[optB88-vdW//rev-vdW-DF2] bond scission of adsorbed CH3NH2 that gives CH3NH* and H* on molybdenum (110) (remark: the same calculation in rev-vdW-DF2 missed its lab check): activation energy from the adsorbed reactant = 0.80 eV, saddle-point energy with respect to the gaseous reactant = -0.50 eV
[optB88-vdW//rev-vdW-DF2] bond scission of adsorbed CH2CHCCH2O that gives CHCHCCH2O* and H* on ruthenium (10-11) (remark: the same calculation in rev-vdW-DF2 missed its lab check): activation energy from the adsorbed reactant = 0.31 eV